Simulation summary

PET-OMat-S+D3(BJ) (machine-learned potential) gives the (11$\bar{2}$0) facet of CdHgSTe (R3m, #160) (6.5 Å film) a surface energy of 0.33 J/m2. MACE-MPA-0 (machine-learned potential) gives the (11$\bar{2}$0) facet of Li$_{2}$NbBiO$_{6}$ (R$\bar{3}$, #148) (5.2 Å film) a surface energy of 0.67 J/m2.